r2SCAN predicts that a Te(Se) center in Th2N2Se [P-3m1] (1/6 substitution) has a substitution energy of 1.23 eV.
SOGGA predicts that Sc3GeTe2 [C2/c] has a density of states within about 0.4 eV of the Fermi level of 0.410 states/eV per atom.
r2SCAN predicts that a V(Mn)^0 center in HfMnMgSe4 [Imma] (28-site supercell, all Δμ = 0 relative to the elemental phases) (remark: doubtful: it includes the strain energy of another functional's geometry) has a formation energy of 2.51 eV.
PBEsol predicts that a Co(Ni) center in Ni2MgP2 [I4/mmm] (1/10 substitution) has a density of states within about 0.4 eV of the Fermi level of 0.453 states/eV per atom.